Calculations on Ce3Ga3Ge2O10S3 [P-62c] with optB86b-vdW yield a spin magnetic moment μ$_{S}$ on the cerium atom of 0.92 Bohr magnetons.
With revPBE, we obtain for tetragonal cerium tetraboride [P4/mbm] a spin magnetic moment μ$_{S}$ on the cerium atom of 0.00 Bohr magnetons.